First-principles data

GGA-PBEsol gives La₂YB₆ (#166) a D(E) averaged from about 0.4 eV below to about 0.4 eV above E_F of 0.489 states/eV per atom, a Hill shear modulus of 94.96 GPa, a VRH Young's modulus of 231.0 GPa, a highest phonon frequency at q = 0 for the cell used in the calculation of 668.6 cm^-1, a ΔE_mix vs. P6/mmm YB₂ and P6/mmm LaB₂ of 46.46 meV/atom and a Poisson's ratio (Voigt–Reuss–Hill average) of 0.216.
MS0 predicts that Zr substituting for Ti (site 2 of 2) in Ti8GaC4 (I4/m) (4.17% Zr) has a D(E) averaged from about 0.4 eV below to about 0.4 eV above E_F of 0.554 states/eV per atom.
HSE predicts that PtSe (#225) has a D(E) averaged from about 0.4 eV below to about 0.4 eV above E_F of 0.373 states/eV per atom.
r²SCAN predicts that Mo₄Co₃ (#191) has a D(E) averaged from about 0.4 eV below to about 0.4 eV above E_F of 1.029 states/eV per atom, a Hill shear modulus of 121.5 GPa, a VRH Young's modulus of 319.1 GPa, an elastic stiffness c11 of 438.8 GPa, an elastic stiffness c12 of 258.7 GPa and an elastic stiffness c13 of 143.8 GPa.
HISS predicts that Nb₃B₄ (#12) has a D(E) averaged from about 0.4 eV below to about 0.4 eV above E_F of 0.237 states/eV per atom.
r²SCAN gives Al substituting for Ge in V7Ge (Pm-3) (1 in 4) a D(E) averaged from about 0.4 eV below to about 0.4 eV above E_F of 1.028 states/eV per atom.
r²SCAN predicts that Co substituting for Pd (site 2 of 4) in Pd9AgSn2 (P4/mmm) (1 in 18) has a D(E) averaged from about 0.4 eV below to about 0.4 eV above E_F of 0.670 states/eV per atom, a degree of spin polarisation around E_F of -6.37 % and a largest local magnetic moment (spin contribution) of 1.994 Bohr magnetons.
MS1 gives BaMg₄In₈ (#12) a D(E) averaged from about 0.4 eV below to about 0.4 eV above E_F of 0.388 states/eV per atom.